crystal & symmetry & case & functional & result \\
\hline
Y$_{4}$ZnPdAu$_{2}$Al$_{8}$ & Cm & +3% uniaxial strain along [001] & PBEsol & electronic DOS in a window of about ±0.4 eV centered on the Fermi energy 0.381 states/eV per atom; strain energy 7.501 meV/atom; uniaxial stress (tension positive) 4.170 GPa \\
MoZr5N5 & C2/m & - & r2SCAN & electronic DOS in a window of about ±0.4 eV centered on the Fermi energy 0.488 states/eV per atom \\
Mg2Ga & P-62c & - & r2SCAN & electronic DOS in a window of about ±0.4 eV centered on the Fermi energy 0.317 states/eV per atom \\
HfZr2Co9 & R-3m & +1% biaxial strain in the (0001) plane & PBEsol & electronic DOS in a window of about ±0.4 eV centered on the Fermi energy 1.535 states/eV per atom; strain energy 3.542 meV/atom; average in-plane stress (tensile positive) 4.255 GPa \\
carborundum & Cm & - & PBEsol & electronic DOS in a window of about ±0.4 eV centered on the Fermi energy 0.167 states/eV per atom \\
Y6PbGe3Si4 & P1 & - & revTPSS & electronic DOS in a window of about ±0.4 eV centered on the Fermi energy 0.436 states/eV per atom \\
Nb$_{2}$VPt & P4$_{2}$/mmc & no spin & r2SCAN & electronic DOS in a window of about ±0.4 eV centered on the Fermi energy 1.109 states/eV per atom \\
Mo$_{15}$Co & Pm$\bar{3}$m & - & PBEsol & electronic DOS in a window of about ±0.4 eV centered on the Fermi energy 0.800 states/eV per atom; spin polarization ratio near the Fermi energy -3.69 %; maximum local spin moment 1.229 μ_B \\